[r2SCAN+rVV10] Ti2C(100)/NiSb(10-11): work per unit area to separate the interface into two free surfaces = 3.04 J/m2, shortest interatomic distance across the interface = 1.88 Å, contact potential = -0.56 eV
[r2SCAN+rVV10] Mg(0001) deposited on VC(001): reversible work per unit area to separate the interface into two free surfaces = 1.97 J/m2, work of adhesion Wad (at most 2γ_metal) = 1.33 J/m2, equilibrium contact angle = 0 °, equilibrium interface separation deq = 2.11 Å
[r2SCAN+rVV10] Tl(0001) deposited on YTaO4(−111) (remark: this method failed a lab check: a work of adhesion's change between two substrates): reversible work per unit area to separate the interface into two free surfaces = 0.41 J/m2, work of adhesion Wad (at most 2γ_metal) = 0.41 J/m2, equilibrium contact angle = 98 °
[r2SCAN+rVV10] P4/nmm ZrSiS(001) on Ama2 Sr2SnS4(100) (remark: this method failed a lab check: work of separation): work per unit area to separate the interface into two free surfaces = 0.33 J/m2
[r2SCAN+rVV10] I4/mcm KInTe2(211) on P63cm GdInO3(10-10): work per unit area to separate the interface into two free surfaces = 0.68 J/m2, shortest interatomic distance across the interface = 2.13 Å, dipole-induced potential shift at the interface = 0.33 eV
[r2SCAN+rVV10] BiO2(100)/Ba5Nb4O15(0001): work per unit area to separate the interface into two free surfaces = 1.11 J/m2, shortest interatomic distance across the interface = 2.13 Å, dipole-induced potential shift at the interface = 0.14 eV
[r2SCAN+rVV10] P-62m SrP(10-10) on P31c Ge3N4(10-10): work per unit area to separate the interface into two free surfaces = 2.70 J/m2, shortest interatomic distance across the interface = 2.25 Å, dipole-induced potential shift at the interface = -0.87 eV
[r2SCAN+rVV10] Pd(001) deposited on CaZrO3(001) (remark: this method failed a lab check: a work of adhesion's change between two substrates): reversible work per unit area to separate the interface into two free surfaces = 1.38 J/m2, work of adhesion Wad (at most 2γ_metal) = 1.38 J/m2, equilibrium contact angle = 110 °
[r2SCAN+rVV10] BP(111)A/cubic GaN(111)B, lattice match 4: reversible work per unit area to separate the interface into two free surfaces = 4.68 J/m2, shortest interatomic distance across the interface = 1.59 Å, dipole-induced energy shift at the interface = 1.36 eV
[r2SCAN+rVV10] Rh(111) deposited on Ta-terminated tungsten carbide-structured TaN(10−11) (remark: this method failed its lab check): reversible work per unit area to separate the interface into two free surfaces = 5.27 J/m2, work of adhesion Wad (at most 2γ_metal) = 5.27 J/m2, equilibrium contact angle = 13 °
[r2SCAN+rVV10] CuZn(110) deposited on Si-terminated CoSi(111): reversible work per unit area to separate the interface into two free surfaces = 3.13 J/m2, work of adhesion Wad (at most 2γ_metal) = 3.13 J/m2, equilibrium contact angle = 20 °, equilibrium interface separation deq = 1.24 Å
[r2SCAN+rVV10] NiBr2(0001)/CdZnTe2(112) [zincblende (110)]: work per unit area to separate the interface into two free surfaces = 0.17 J/m2, shortest interatomic distance across the interface = 3.81 Å, dipole-induced potential shift at the interface = -0.03 eV
[r2SCAN+rVV10] TiN(001) deposited on TiSi-terminated Ti5Si3(10−11): reversible work per unit area to separate the interface into two free surfaces = 1.85 J/m2, work of adhesion Wad (at most 2γ_metal) = 1.85 J/m2, equilibrium contact angle = 88 °, equilibrium interface separation deq = 1.93 Å
[r2SCAN+rVV10] Ru(0001) deposited on La2SiO5(100) (remark: this method failed a lab check: a work of adhesion's change between two substrates): reversible work per unit area to separate the interface into two free surfaces = 1.09 J/m2, work of adhesion Wad (at most 2γ_metal) = 1.09 J/m2, equilibrium contact angle = 132 °
[r2SCAN+rVV10] I41/amd BaCu2O2(001) on R-3m CuAlO2(01-12): work per unit area to separate the interface into two free surfaces = 1.27 J/m2, shortest interatomic distance across the interface = 1.88 Å, dipole-induced potential shift at the interface = -2.05 eV
[r2SCAN+rVV10] Pm-3m AuZn(100) on R-3 ZnPdF6(12-32) (remark: this method failed a lab check: work of separation): work per unit area to separate the interface into two free surfaces = 3.43 J/m2
[r2SCAN+rVV10] Cd(0001)/TiN(100): work per unit area to separate the interface into two free surfaces = 0.91 J/m2, shortest interatomic distance across the interface = 2.69 Å, contact potential = 1.05 eV
[r2SCAN+rVV10] ZrTe5(010)/InSe(0001) (P63/mmc) (remark: this method failed a lab check: work of separation): work per unit area to separate the interface into two free surfaces = 0.18 J/m2
[r2SCAN+rVV10] Ti3InN(111)/Ag3Sn(100): work per unit area to separate the interface into two free surfaces = 2.69 J/m2, shortest interatomic distance across the interface = 2.84 Å, contact potential = 0.07 eV
[r2SCAN+rVV10] hexagonal GaN(10-10)/SiC(111)B (F-43m): reversible work per unit area to separate the interface into two free surfaces = 3.20 J/m2, shortest interatomic distance across the interface = 1.61 Å, dipole-induced energy shift at the interface = -1.88 eV
[r2SCAN+rVV10] Cr(110) deposited on BeAl2O4(101) (remark: this method failed a lab check: a work of adhesion's change between two substrates): reversible work per unit area to separate the interface into two free surfaces = 1.75 J/m2, work of adhesion Wad (at most 2γ_metal) = 1.75 J/m2, equilibrium contact angle = 116 °
[r2SCAN+rVV10] Pnma Fe3C(110) on P-3m1 Mg3Sb2(10-11) (remark: this method failed a lab check: work of separation): work per unit area to separate the interface into two free surfaces = 1.64 J/m2
[r2SCAN+rVV10] TiRe(100)/K2PdCl4(001) (remark: this method failed a lab check: work of separation): work per unit area to separate the interface into two free surfaces = 1.97 J/m2
[r2SCAN+rVV10] R-3c LaAlO3(10-14) on I4mm BaSrTi2O6(100) [perovskite (110)]: work per unit area to separate the interface into two free surfaces = 3.35 J/m2, shortest interatomic distance across the interface = 1.92 Å, dipole-induced potential shift at the interface = 0.15 eV